ωB97X-D3(BJ) predicts that gaseous nBuNH2⁺ (doublet, cation of: butylamine) has a zero-point energy of 4.042 eV.

ωB97X-D3(BJ) predicts that gaseous RuH(CO) (name: carbonylhydridoruthenium) has a zero-point energy of 0.395 eV.

ωB97X-D3(BJ) predicts that gaseous OH⁺ (triplet, cation of: hydroxyl radical) has a zero-point energy of 0.192 eV and a harmonic vibrational wavenumber of 3092 1/cm.

ωB97X-D3(BJ) gives gaseous SiEt2⁻ (doublet, anion of: diethylsilicon) a zero-point energy of 3.506 eV.

ωB97X-D3(BJ) gives gaseous YCp⁺ (doublet, cation of: (cyclopentadienyl)yttrium) a zero-point energy of 2.306 eV.

ωB97X-D3(BJ) predicts that gaseous SiHBr2 (name: dibromosilyl radical) has a zero-point energy of 0.284 eV.

ωB97X-D3(BJ) gives gaseous TaOI⁺ (doublet, cation of: iodooxotantalum) a zero-point energy of 0.097 eV.

ωB97X-D3(BJ) gives gaseous AlH2(hmds)⁺ (doublet, cation of: (bis(trimethylsilyl)amido)dihydridoaluminium) a zero-point energy of 6.617 eV.

ωB97X-D3(BJ) predicts that gaseous SbOBr3 (name: tribromooxoantimony) has a zero-point energy of 0.147 eV, a lowest vibrational frequency in the harmonic approximation of 77 1/cm and a highest harmonic frequency of 895 1/cm.

ωB97X-D3(BJ) predicts that gaseous TeMe(vinyl)⁺ (doublet, cation of: methyl(vinyl)tellurium) has a zero-point energy of 2.154 eV.

ωB97X-D3(BJ) predicts that gaseous GaF3(C2H4) (name: (ethylene)trifluorogallium) has a zero-point energy of 1.634 eV.

ωB97X-D3(BJ) predicts that gaseous SiMeI3⁻ (doublet, anion of: triiodo(methyl)silane) has a zero-point energy of 1.076 eV, a lowest vibrational frequency in the harmonic approximation of 27 1/cm and a highest harmonic frequency of 3162 1/cm.

ωB97X-D3(BJ) predicts that gaseous Hf(NMe2)2(OEt)⁻ (singlet, anion of: bis(dimethylamido)(ethoxo)hafnium) has a zero-point energy of 6.286 eV.

ωB97X-D3(BJ) gives gaseous Ta(OMe)⁻ (quartet, anion of: methoxotantalum) a zero-point energy of 1.097 eV, a lowest vibrational frequency in the harmonic approximation of 100 1/cm and a highest harmonic frequency of 3032 1/cm.

ωB97X-D3(BJ) gives gaseous ReO3Br⁻ (doublet, anion of: bromotrioxorhenium) a zero-point energy of 0.261 eV, a lowest vibrational frequency in the harmonic approximation of 84 1/cm and a highest harmonic frequency of 1017 1/cm.

ωB97X-D3(BJ) predicts that gaseous PdOF⁺ (triplet, cation of: fluorooxopalladium) has a zero-point energy of 0.103 eV.

ωB97X-D3(BJ) predicts that gaseous RuOF2⁺ (quartet, cation of: difluorooxoruthenium) (remark: a ground state's spin is unsure) has a zero-point energy of 0.201 eV.

ωB97X-D3(BJ) predicts that gaseous Co(CO)4⁻ (singlet, anion of: tetracarbonylcobalt) has a zero-point energy of 0.901 eV.

ωB97X-D3(BJ) predicts that gaseous AsH2I (name: iodoarsine) has a zero-point energy of 0.448 eV.

ωB97X-D3(BJ) predicts that gaseous MeNH2 (name: methylamine) has a zero-point energy of 1.754 eV, a lowest vibrational frequency in the harmonic approximation of 301 1/cm and a highest harmonic frequency of 3619 1/cm.

ωB97X-D3(BJ) gives gaseous SiMeBr3⁺ (doublet, cation of: tribromo(methyl)silane) a zero-point energy of 1.118 eV, a lowest vibrational frequency in the harmonic approximation of 89 1/cm and a highest harmonic frequency of 3173 1/cm.

ωB97X-D3(BJ) predicts that gaseous SeCl(NH2)⁺ (doublet, cation of: amidochloroselenium) has a zero-point energy of 0.724 eV, a lowest vibrational frequency in the harmonic approximation of 174 1/cm and a highest harmonic frequency of 3659 1/cm.

ωB97X-D3(BJ) gives gaseous SeOF⁺ (singlet, cation of: fluorooxoselenium) a zero-point energy of 0.144 eV.

ωB97X-D3(BJ) gives gaseous RhMeCl2⁻ (doublet, anion of: dichloro(methyl)rhodium) a zero-point energy of 1.030 eV and a highest harmonic frequency of 3132 1/cm.

ωB97X-D3(BJ) gives gaseous InH(OiPr)⁻ (singlet, anion of: hydrido(isopropoxo)indium) a zero-point energy of 2.750 eV.

ωB97X-D3(BJ) gives gaseous SiMe2F(NHSiMe3) (name: fluorodimethyl(trimethylsilylamino)silane) a zero-point energy of 5.607 eV.

ωB97X-D3(BJ) gives gaseous Co2(CO)8 (name: dicobalt octacarbonyl) a zero-point energy of 1.866 eV.

ωB97X-D3(BJ) predicts that gaseous RuO(OH)2⁻ (doublet, anion of: dihydroxooxoruthenium) has a zero-point energy of 0.806 eV, a lowest vibrational frequency in the harmonic approximation of 177 1/cm and a highest harmonic frequency of 3820 1/cm.

ωB97X-D3(BJ) predicts that gaseous ZrMe3⁻ (singlet, anion of: trimethylzirconium) has a zero-point energy of 2.674 eV.

ωB97X-D3(BJ) gives gaseous AlMe(NHMe) (name: methyl(methylamido)aluminium) a zero-point energy of 2.449 eV.

ωB97X-D3(BJ) gives gaseous SiCl2(SH) (name: dichloro(sulfanyl)silicon) a zero-point energy of 0.367 eV, a lowest vibrational frequency in the harmonic approximation of 137 1/cm and a highest harmonic frequency of 2745 1/cm.

ωB97X-D3(BJ) predicts that gaseous Zn(NHMe)2⁻ (doublet, anion of: bis(methylamido)zinc) (remark: the ion is at best metastable) has a zero-point energy of 2.840 eV.